- Mo (Im$\bar{3}$m, #229), suspended (110)-oriented film, 2.23 nm in thickness,, 10-atomic-layer-thick film: DFT-r2SCAN density of states at the Fermi level 0.638 states/(eV atom)
- NiSi (Pnma), free-standing 1.79 nm thick (100) film, 28 atomic layers, both faces Si-terminated and cut 0.87 Å above the next Ni layer: DFT-r2SCAN density of states at the Fermi level 0.457 states/(eV atom)
- Au (Fm-3m), free-standing 1.24 nm thick (100) film, 6 atomic layers: PBEsol + non-self-consistent spin-orbit coupling on rescaled r2SCAN geometries density of states at the Fermi level 0.317 states/(eV atom)
- NbAs (I4$_{1}$md, #109), suspended (001)-oriented film, 0.59 nm in thickness,, non-symmetric slab, 4 layers of atoms, niobium-terminated upper face decorated with ordered fluorine adatoms at an areal density of 8.3 nm⁻²: DFT-r2SCAN (remark: magnetic here, unlike the bulk, perhaps spuriously; functionals differ widely on its moments) density of states at the Fermi level (per atom of the conductor) 0.327 states/(eV atom)
- HfN (Fm-3m), randomly placed B atoms on N sites, 12.0 per 100 lattice sites, or 24% of the N sites: DFT-PBEsol density of states at the Fermi level 0.25 states/(eV atom)
- Ni$_{2}$Si (Pnma, #62), randomly distributed O interstitials, defect-to-lattice-site ratio 6.2:100: r2SCAN on PBEsol geometries density of states at the Fermi level 0.38 states/(eV atom)
- TaSi$_{2}$ (P6$_{2}$22, #180), randomly distributed substitutional Ta on Si sites, Si-site fraction 18%, overall site fraction 12.2/100: LDA on PBEsol geometries density of states at the Fermi level 0.42 states/(eV atom)
- NiSi$_{2}$ (Fm$\bar{3}$m, #225), randomly distributed substitutional C on Si sites, Si-site fraction 4%, overall site fraction 2.9/100: LDA on PBEsol geometries density of states at the Fermi level 0.28 states/(eV atom)
- CoAl (Pm$\bar{3}$m, #221), randomly distributed substitutional Al on Co sites, Co-site fraction 6%, overall site fraction 2.8/100: r2SCAN on PBEsol geometries density of states at the Fermi level 0.44 states/(eV atom)
- Pt (Fm$\bar{3}$m, #225), suspended 0.93 nm diameter [111]-oriented nanowire, periodic cell containing 31 atoms: DFT-PBEsol density of states at the Fermi level 2.62 states/(eV atom)
- MoP (P-6m2), free-standing 1.11 nm thick (0001) film, 7 atomic layers, both faces Mo-terminated, with 5.5 O atoms/nm² adsorbed in an ordered layer on the top face: DFT-r2SCAN density of states at the Fermi level (per atom of the conductor) 0.722 states/(eV atom)
- Ru$_{2}$Al$_{3}$ (I4/mmm, #139), randomly distributed Al vacancies, Al-site fraction 10%, overall site fraction 6.0/100: r2SCAN on PBEsol geometries density of states at the Fermi level 0.46 states/(eV atom)
- Al$_{3}$Ni (Pnma, #62), randomly distributed Ni vacancies, Ni-site fraction 25%, overall site fraction 6.2/100: r2SCAN on PBEsol geometries density of states at the Fermi level 0.29 states/(eV atom)
- CoSi$_{2}$ (Fm$\bar{3}$m, #225), suspended (111)-oriented film, 1.23 nm in thickness,, atomic layers: 12, termination: Si on Co (both surfaces), as-cut outer layer spacing: 0.77 Å: RPBE on rescaled r2SCAN geometries density of states at the Fermi level 0.641 states/(eV atom)
- W (Im$\bar{3}$m, #229), suspended (110)-oriented film, 0.67 nm in thickness,, slab of 3 atomic layers, ordered N adlayer (7 atoms/nm²) on the top surface: PBEsol + non-self-consistent spin-orbit coupling on rescaled r2SCAN geometries density of states at the Fermi level (per atom of the conductor) 0.647 states/(eV atom)
- RhAl (Pm$\bar{3}$m, #221), randomly distributed substitutional Cu on Al sites, Al-site fraction 24%, overall site fraction 11.8/100: DFT-PBEsol density of states at the Fermi level 0.34 states/(eV atom)
- a-HfSi, melt-quench model: DFT-PBEsol (remark: a learned potential made the glass) density of states at the Fermi level 0.50 states/(eV atom), energy above the Pnma crystal 0.338 eV/atom
- Ir (Fm$\bar{3}$m, #225), suspended (111)-oriented film, 1.33 nm in thickness,, 6-atomic-layer-thick film: PBEsol on rescaled r2SCAN geometries density of states at the Fermi level 1.12 states/(eV atom)
- TaAs (I41md), free-standing 0.8 nm diameter [110] nanowire, 14 atoms per repeat, as Ta7As7: DFT-r2SCAN (remark: partly reconstructed from the ideal cut) density of states at the Fermi level (broadened, with the Fermi level inside its gap) 0.124 states/(eV atom)
- Ru (P63/mmc), free-standing 2.35 nm thick (0001) film, 11 atomic layers: RPBE on rescaled r2SCAN geometries density of states at the Fermi level 0.948 states/(eV atom)
- Ag (Fm$\bar{3}$m, #225), suspended (110)-oriented film, 0.44 nm in thickness,, 3-atomic-layer-thick film: PBEsol on rescaled r2SCAN geometries density of states at the Fermi level 0.298 states/(eV atom)
- WC (P-6m2), randomly placed B atoms on C sites, 2.9 per 100 lattice sites, or 6% of the C sites: LDA on PBEsol geometries density of states at the Fermi level 0.21 states/(eV atom)
- CoSi (P2$_{1}$3, #198), suspended (100)-oriented film, 0.44 nm in thickness,, 8 atomic layers, both surfaces Co/Si-terminated and cleaved 1.32 Å above the next Co/Si layer: PBEsol on rescaled r2SCAN geometries (remark: functionals differ widely on its moments) density of states at the Fermi level 0.889 states/(eV atom)
- PtAl (P2$_{1}$3, #198), suspended (100)-oriented film, 0.98 nm in thickness,, 8 atomic layers, both surfaces Al/Pt-terminated and cleaved 0.92 Å above the next Al/Pt layer: DFT-r2SCAN density of states at the Fermi level 0.297 states/(eV atom)
- TaN (P$\bar{6}$m2, #187), suspended (11$\bar{2}$0)-oriented film, 1.76 nm in thickness,, 12-atomic-layer-thick film: PBEsol on rescaled r2SCAN geometries density of states at the Fermi level 0.234 states/(eV atom)
- TiSi$_{2}$ (Fddd, #70), suspended (001)-oriented film, 2.98 nm in thickness,, a < b < c, 14 atomic layers thick: PBEsol on rescaled r2SCAN geometries density of states at the Fermi level 0.389 states/(eV atom)
- ZrSi$_{2}$ (Cmcm, #63), randomly distributed Si vacancies, Si-site fraction 4%, overall site fraction 2.9/100: LDA on PBEsol geometries density of states at the Fermi level 0.23 states/(eV atom)
- Ni$_{2}$Al$_{3}$ (P$\bar{3}$m1, #164), randomly distributed Ni vacancies, Ni-site fraction 8%, overall site fraction 3.0/100: DFT-PBEsol density of states at the Fermi level 0.30 states/(eV atom)
- Ta$_{2}$N (P$\bar{3}$m1, #164), randomly distributed substitutional H on N sites, N-site fraction 9%, overall site fraction 3.0/100: DFT-PBEsol density of states at the Fermi level 0.41 states/(eV atom)
- CuAl2 (I4/mcm), free-standing 1.87 nm thick (101) film, 30 atomic layers, both faces Al-terminated and cut 0.34 Å above the next Cu layer: RPBE on rescaled r2SCAN geometries density of states at the Fermi level 0.364 states/(eV atom)
- NiAl (Pm$\bar{3}$m, #221), randomly distributed substitutional Al on Ni sites, Ni-site fraction 12%, overall site fraction 6.1/100: DFT-PBEsol density of states at the Fermi level 0.32 states/(eV atom)
- TaC (Fm$\bar{3}$m, #225), randomly distributed substitutional B on C sites, C-site fraction 6%, overall site fraction 2.9/100: LDA on PBEsol geometries density of states at the Fermi level 0.31 states/(eV atom)